First-principles data

Ca2GaSbO6 (R-3), (0001) surface by r2SCAN meta-GGA → surface energy γ 1.43 J m⁻²
ZrTaN (P3m1), (01-13) surface by r2SCAN meta-GGA → surface energy γ 2.68 J m⁻²